Simulation summary

Compound, System, Functional, Orientationally averaged effective hole mass (harmonic average) [m_e], measured
zinc-blende gallium arsenide, -1.6% (001) biaxial strain, GLLB-SC, 0.080, unstrained GaAs (F-43m): hole mass 0.5 m_e (averaged)